Simulation summary

amorphous TiSi2O6, one Ar atom by transition-state theory on r2SCAN on r2SCAN+rVV10 geometries (remark: not checked against measurements; a learned potential made the glass; uncertain by an order of magnitude or more; a real film may be far more permeable) => log10 of the permeability coefficient in mol/(m·s·Pa) at infinite dilution and 25 °C, median over 5 simulation cells -41.0, log10 of the permeability coefficient in mol/(m·s·Pa) at infinite dilution and 200 °C, median over 5 simulation cells -31.1, log10 of the permeability coefficient in mol/(m·s·Pa) at infinite dilution and 400 °C, median over 5 simulation cells -26.1, log10 of the permeability coefficient in mol/(m·s·Pa) at infinite dilution and 900 °C, median over 5 simulation cells -21.0
HfAl2O5 with an amorphous structure, one triplet O2 molecule, at one cell's bottleneck, in a ring of 6 Al, 1 Hf and 7 O atoms, centred 1.85 Å from the nearest atom of the undisturbed glass, closest contact O to O 2.13 Å by transition-state theory on r2SCAN+rVV10 (remark: not checked against measurements; a learned potential made the glass; bonds of the glass change; the search can miss sites where the gas takes an electron or reacts; for the intact gas, which may also react with the glass; the gas is partly an ion, which semilocal DFT favours; some of the gas's spin passes to the glass; one of the path's saddles is unconfirmed, so the barrier may be too low; a lower path may be missing; uncertain by an order of magnitude or more; a real film may be far more permeable) => cell-specific log10 permeability (mol/(m s Pa), dilute gas, T = 25 °C) -94.8, cell-specific log10 permeability (mol/(m s Pa), dilute gas, T = 200 °C) -65.5, cell-specific log10 permeability (mol/(m s Pa), dilute gas, T = 400 °C) -50.6
Y2Si2O7 with an amorphous structure, one H2O molecule, at one cell's bottleneck, in a ring of 3 Y, 3 Si and 6 O atoms, centred 1.95 Å from the nearest atom of the undisturbed glass, closest contact H to O 1.47 Å by transition-state theory on r2SCAN+rVV10 (remark: not checked against measurements; a learned potential made the glass; may hold only below about 10^-6 Pa; for the intact gas, which may also react with the glass; a lower path may be missing; uncertain by an order of magnitude or more; a real film may be far more permeable) => cell-specific log10 permeability (mol/(m s Pa), dilute gas, T = 25 °C) -32.3